Computed values

Formula; Symmetry; Case; Functional; Remark; Substitution energy [eV]
rhombohedral Al6C3N2; #166; Be_Al (next to 1 N), site fraction 1/24; MACE-MPA-0+D3(BJ) (machine-learned potential); -; 0.47
tetragonal zirconium silicate; #141; Cd_Zr, site fraction 1/6; r2SCAN+rVV10; -; 12.44
monoclinic AsGa2In5Sb6; #8; Al_Ga (next to 1 As and 3 Sb), site fraction 1/6; LDA; doubtful: it includes the strain energy of another functional's geometry; -0.14
orthorhombic AgInS4Sb; #74; Br_S (next to 1 Ag, 1 In and 2 Sb), site fraction 1/16; r2SCAN; -; -0.68
hexagonal Ca2Ge3Pt; #191; Ga_Ge, site fraction 1/12; r2SCAN; -; 0.09
tetragonal Hf2Mg2Ti; #139; Cu_Mg, site fraction 1/10; PBEsol; -; 0.19
monoclinic Ag5InSn; #15; Hg_In, site fraction 1/4; LDA; doubtful: it includes the strain energy of another functional's geometry; 0.19
orthorhombic AsInS3; #62; Sb_As, site fraction 1/8; r2SCAN+D3(BJ); -; -0.67
wurtz-stannite Ag2CdS4Si; -; Bi_Cd, site fraction 1/4; r2SCAN; -; 2.08
Li2AuSn2; Fddd; Pt substituting for Au, 1 in 6; PBEsol; -; -0.40
orthorhombic In5Sc3; #65; Ga_In (site 3 of 3), site fraction 1/20; HSE06; -; -0.02
TiMoSTe3; P3m1; Ta substituting for Ti, 1 in 4; HSE06; doubtful: it includes the strain energy of another functional's geometry; 1.07
tetragonal AlAs2Ga3P2; #115; Be_Al, site fraction 1/4; HSE06; doubtful: it includes the strain energy of another functional's geometry; 1.67
orthorhombic Ge3Si; #51; Al_Ge (site 3 of 3), site fraction 1/24; r2SCAN; -; 0.54
Cu3Au-type Cu3Pd; -; Ir_Pd, site fraction 1/8; r2SCAN; -; 0.90
hexagonal GaHfPt; #190; Sn_Ga, site fraction 1/12; r2SCAN; -; 0.57
zinc-blende cadmium sulfide; #216; Re_Cd, site fraction 1/16; PBEsol; -; 4.11
triclinic Pb7S4Se3; #1; Te_Se (site 2 of 3), site fraction 1/6; PET-OMAD-S (machine-learned potential); -; 0.64
rhombohedral AuS2Ta14; #148; Cl_S, site fraction 1/4; PET-MAD-S 1.6 (machine-learned potential); -; 2.40
TaCrB4; P6/mmm; Ti substituting for Cr, 1 in 4; MS-B86bl; doubtful: it includes the strain energy of another functional's geometry; -2.17
tetragonal CuGaY2; #123; Li_Ga, site fraction 1/8; PET-OMAD-S (machine-learned potential); -; 1.16
monoclinic Cu2KNbSe4; #6; Cd_Cu (site 2 of 2), site fraction 1/8; PBEsol; -; 1.07
monoclinic GaIn2P2Sb; #8; Mg_In (next to 3 P and 1 Sb), site fraction 1/12; r2SCAN; -; -0.36
MgCdZn2O4; I-4; Cu substituting for Cd, 1 in 5; r2SCAN+D3(BJ); -; 1.67
Hg2Mo2O7; P2/c; Pt substituting for Hg, 1 in 8; SOGGA11; doubtful: it includes the strain energy of another functional's geometry; 2.63
L12 Au3Cu; -; Al_Au, site fraction 1/24; r2SCAN+SOC; doubtful: it includes the strain energy of another functional's geometry; -0.88
monoclinic CaRuZn; #12; La_Ca, site fraction 1/12; r2SCAN+SOC; doubtful: it includes the strain energy of another functional's geometry; -0.20
rhombohedral F6PdRu; #148; Cr_Ru, site fraction 1/4; r2SCAN; doubtful: the run may have ended in a false, metastable or unconverged electronic or spin state; -4.48
rock-salt titanium nitride; -; Pt_Ti, site fraction 1/27; r2SCAN+SOC; doubtful: it includes the strain energy of another functional's geometry; 8.04
orthorhombic CaO4Y2; #63; Sr_Y, site fraction 1/8; MACE-MPA-0+D3(BJ) (machine-learned potential); -; 3.09
Sr2Cu4ZnSi3; C222; Ga substituting for Si (4-fold site), 1 in 9; PBEsol; -; 0.09
orthorhombic HgMgSe2; #31; Sb_Se (next to 1 Hg and 3 Mg), site fraction 1/16; SCAN+rVV10; doubtful: it includes the strain energy of another functional's geometry; 2.99